[HISS] La9ScSn2 (space group P4/mmm): D(E) averaged from about 0.4 eV below to about 0.4 eV above EF = 1.066 states/eV per atom
[DFT (PBEsol)] cubic HfNbMnCo (space group F-43m, #216), Mn_Co× defect, 32-atom supercell: D(E) averaged from about 0.4 eV below to about 0.4 eV above EF = 0.693 states/eV per atom, spin polarization P close to the Fermi level = 23.46 %, net magnetic moment of the simulation cell (spin only) = 6.461 μ_B, max. atomic spin moment ms = 1.114 μ_B
[r2SCAN+SOC] tetragonal Ca2TaPt3Ge4 (space group P-4m2, #115): D(E) averaged from about 0.4 eV below to about 0.4 eV above EF = 0.383 states/eV per atom
[r2SCAN meta-GGA] RhCu3 (space group I4/mmm), Li substituting for Cu (site 1 of 2), 1 in 24: D(E) averaged from about 0.4 eV below to about 0.4 eV above EF = 0.785 states/eV per atom
[HSE06 hybrid DFT] tetragonal MgLa3Al2 (space group P4/mmm, #123), Zn_Al defect, 1 of 8 replaced: D(E) averaged from about 0.4 eV below to about 0.4 eV above EF = 0.575 states/eV per atom
[r2SCAN+D3(BJ)-ATM+SOC] PdAl2 (space group Fm-3m), Li substituting for Al, 1 in 32 (remark: doubtful): D(E) averaged from about 0.4 eV below to about 0.4 eV above EF = 0.342 states/eV per atom
[HISS] trigonal Zr6PtGe2 (space group P31m, #157), V_Zr× defect (4-fold site), 27-atom supercell: D(E) averaged from about 0.4 eV below to about 0.4 eV above EF = 0.674 states/eV per atom
[HSEsol] orthorhombic Hf3NiGe2 (space group Pnma, #62): D(E) averaged from about 0.4 eV below to about 0.4 eV above EF = 0.405 states/eV per atom